First-principles data

r²SCAN run on Hf6In2N (P-3m1) finished: magnetic moment = 0.1 μB/atom
r²SCAN run on dimanganese arsenide (Mn₂As) (Pm) finished: magnetic moment = 0.0 μB/atom
r²SCAN run on intermetallic Mg₈Co (I4/mmm) finished: magnetic moment = 0.0 μB/atom
r²SCAN run on intermetallic Zr₄TiZn (Cmmm) finished: magnetic moment = 0.5 μB/atom
r2SCAN+U run on KCu5V3O13 (P-1) finished: magnetic moment = 0.0 μB/atom
r2SCAN+U run on cesium gadolinium manganese oxide CsGdMnO₃ (Cmcm) finished: magnetic moment = 0.0 μB/atom
r2SCAN+U run on K4LiPu3O12 (P1) finished: magnetic moment = 0.2 μB/atom
r²SCAN run on zirconium cobalt silicide ZrCoSi (Pnma) finished: magnetic moment = 0.3 μB/atom
r²SCAN run on calcium copper chromium selenide CaCuCrSe₃ (P2₁/m) finished: magnetic moment = 0.0 μB/atom
r2SCAN+rVV10 run on Mn2RuTe6 (P-31m) finished: magnetic moment = 0.0 μB/atom
r2SCAN+U run on O3-type potassium chromite finished: magnetic moment = 0.0 μB/atom
r2SCAN+rVV10 run on LiPuSbS₄ (Imma) finished: magnetic moment = 0.0 μB/atom
r2SCAN+rVV10 run on C₂H₁₀Co₂F₄N₂O₆P₂ (C2/c) finished: magnetic moment = 0.0 μB/atom
r²SCAN run on calcium platinum aluminum oxide Ca₂PtAlO₆ (P2₁/c) finished: magnetic moment = 0.0 μB/atom
r2SCAN+U run on Zn₂MnSbO₆ (P1) finished: magnetic moment = 0.0 μB/atom
r2SCAN+U run on calcium manganese aluminum oxide Ca₄Mn₂Al₂O₁₁ (Fmmm) finished: magnetic moment = 0.0 μB/atom